Q: What does GGA-PBE give for InGaTe2 (space group I222) ((001) biaxial strain, ε = +1.6%)?
A: The largest Te–ligand distance in the first coordination shell is 2.859 Å and the strain perpendicular to the (001) plane is -1.362 %.